First-principles data

| crystal | case | theory | remark | trap energy E_T − E_V for the +2/0 transition, with respect to the a-Si₃N₄ valence band [eV] |
|---|---|---|---|---|
| Si dangling bond (backed by three N) with added Cl near the interface of SiO2 on Si3N4 | 6.8 angstroms inside the Si₃N₄ (amorphous) from interface 1 | HSE | one site in one model; the glass itself may hold the carrier; a lower structure may be missing; the passivant doesn't stay bonded at the defect; the defect moves or rebonds away from this site; this method missed its lab check | 0.59 |